DFT results

## Mn3Fe5 (Cmm2, No. 35)
MEAM (force field) results
remark: without LO-TO splitting
highest phonon wavenumber at q = 0 (without LO–TO splitting): 269 cm^-1

## L12 LaPd3 (Pm-3m, No. 221)
rev-vdW-DF2 results
remark: without LO-TO splitting
highest phonon wavenumber at q = 0 (without LO–TO splitting): 161 cm^-1